DFT results

amorphous B0.9Zn0.1O1.45 on Si by dielectric-dependent PBE0 (remark: a learned potential made the glass; this method failed its lab check) → calculated band-gap energy of the gate insulator 9.312 eV
Al₀.₆Y₀.₄O₁.₅/3C-SiC insulator-semiconductor interface by dielectric-dependent PBE0 (remark: a learned potential made the glass; this method failed its lab check) → calculated band-gap energy of the gate insulator 6.636 eV
Al₀.₆Ge₀.₄O₁.₇/4H-SiC insulator-semiconductor interface by dielectric-dependent PBE0 (remark: a learned potential made the glass) → calculated band-gap energy of the gate insulator 6.773 eV
amorphous Hf0.9In0.1O1.95 on GaN by dielectric-dependent PBE0 (remark: a learned potential made the glass) → calculated band-gap energy of the gate insulator 5.701 eV